First-principles data

At the HSE06 hybrid DFT level, a (0001) slab of VMo₆ (R-3m) (12.6 Å film) shows a near-Fermi-level density of states (DOS, window half-width ≈ 0.2 eV) of 0.669 states/eV per atom.
At the rev-vdW-DF2 level, Ti₄Nb₄Rh (I4/mmm) (remark: doubtful: it includes the strain energy of another functional's geometry) shows a ΔEf of -0.18 eV/atom.
According to vdW-DF2, B4PAsSb2 (R3m) has an electron band mass of 0.34 m_0.
According to DFT (PBEsol), a (101) slab of Nb₅Cr₄Fe (P4/mmm) (6.0 Å film) has a γ_surf of 3.09 J/m2.
According to HSE06 hybrid DFT, As substituting for Se in MgCd3Se4 (P-43m) (1 in 16) has a calculated maximum gap around the Fermi energy of 1.622 eV and a calculated energy separation between the highest filled and lowest empty states of 0.000 eV.
According to MACE-MPA-0 (machine-learned potential), IrNi₂RuCu₂ (C2/m) has an incompressibility of 210 GPa.
According to r2SCAN meta-GGA, a Sr substitutional on Ca (Sr(Ca)) (site 1 of 2) in Ca₄SnTe₅ (I4/mmm) (12.5% Sr) has an a-axis lattice constant of 4.536 Å, a c lattice constant of 32.24 Å, an average of the 6 shortest interatomic distances from the doping site of 3.240 Å and a per-atom volume change ΔV/V0 of 1.462 %.
According to HSE06 hybrid DFT, a (100) slab of ordered Cd₀.₈Zn₀.₂Se₀.₂Te₀.₈ (I-4m2) (9.0 Å film) has an E_vac − E_VBM of 5.80 eV.
At the r2SCAN+D3(BJ)-ATM level, a S substitutional on I (S(I)) (site 1 of 3) in CsBe₂I₅ (C2) (1 in 20) (remark: doubtful: it includes the strain energy of another functional's geometry) shows a substitution energy E_sub of 1.44 eV.
According to rVV10, NiBiTe (Pmn2₁) has a near-Fermi-level density of states (DOS, window half-width ≈ 0.2 eV) of 0.613 states/eV per atom.
According to HSE12s, a (11-20) slab of Ti₂SnN (R3m) (6.1 Å film) has a near-Fermi-level density of states (DOS, window half-width ≈ 0.2 eV) of 0.414 states/eV per atom.
At the DFT (PBEsol) level, K₄NiPdTe₄ (C2/m) shows an electron band mass of 0.39 m_0.